crystal  space group  system  theory  result
La2Pt2SbP  P3m1  (11-20) surface, 6.6 Å film  r2SCAN  computed band gap 0.24 eV
V3W3Cr2  -  (010) film, about 8 Å thick ({110} on the underlying tetragonal axes), with Mo for the outermost V  PBEsol  work function 4.86 eV